Simulation summary

Ga<sub>3</sub>AlSeTe<sub>5</sub> (space group Cm), nitrogen atom occupying a selenium lattice site, sublattice concentration 1/5 | r²SCAN+rVV10 (remark: doubtful: it includes the strain energy of another functional's geometry) | substitutional energy: 2.7 eV